Compound & Space group & Method & Average DOS within approximately ±0.2 eV of the Fermi level [states/eV per atom] \\
\hline
AsBiHf$_{3}$PRu$_{3}$ & #174 & LDA & 0.454 \\